Simulation summary

hexagonal FeCoCsO4 (No. 173) by r²SCAN => net magnetic moment μ 0.0 μB per atom